Computed values

When CuZnAg8La10 (#139) is calculated with GGA-PBEsol, the V/N is 25.9 A^3/atom. We ran GGA-PBEsol on VSiSb (#129) and found that its V/N is 16.0 A^3/atom. We ran GGA-PBEsol on InTlNi6Y4Ge8 (#121) and found that its V/N is 16.9 A^3/atom. We ran GGA-PBEsol on ZnPt2ScLa (#119) and found that its V/N is 20.2 A^3/atom.